Computed values

## (101) face of alpha-cristobalite SiO2 carrying 4.9 hydroxyls per square nanometre as single silanols, surface O atom (bonded to H and Si, and to Al of the adsorbate; donating an H bond to O; level with the adsorbate-free surface's top heavy atom) beside intact adsorbed Al(OMe)3, adsorption density 0.61 nm⁻²
r2SCAN+rVV10 results
d_O-H: 0.98 Å
d_O-Si: 1.68 Å
substrate–adsorbate bond distance d(O–Al): 1.93 Å
hydrogen-bond distance from the donated H to the O acceptor: 2.26 Å

## hydroxylated (001) face of monoclinic-phase HfO2 bearing 7.6 bridging OH groups per square nanometer, surface O atom (bonded to H and 2 Hf; level with the surface's top heavy atom; one of 4 alike)
r2SCAN+rVV10 results
d_O-H: 0.96 Å
smallest bond length d(O–Hf): 2.13 Å
length of the longest oxygen–hafnium bond: 2.20 Å

## hydroxylated α-Al2O3(0001) (15.3 bridging OH/nm²), surface O atom (bonded to H and Al, and to B of the adsorbate; donating 2 H bonds to O; 0.3 Å above the adsorbate-free surface's top heavy atom) beside intact adsorbed BMe3, adsorption density 0.73 nm⁻²
r2SCAN+rVV10 results
d_O-H: 0.98 Å
d_O-Al: 1.91 Å
substrate–adsorbate bond distance d(O–B): 1.70 Å
min. donated HB length (H···O): 1.97 Å